- NaReO4 (I41/a): SevenNet-l3i5 (machine-learned potential) cell volume per atom 14.9 Å3/atom
- In3NAsSb (Cm), neutral In vacancy (site 2 of 3), 36-atom cell, from the pure elements: r²SCAN defect formation energy 2.07 eV
- FSe2SrY (100) (P4/nmm, #129), 4.1 Å slab: HISS ionisation energy 5.97 eV
- Ba5Bi2O2 (P4/mmm, #123), neutral V_O, 36 atoms per supercell, pure elements as reference: r²SCAN defect formation energy 5.74 eV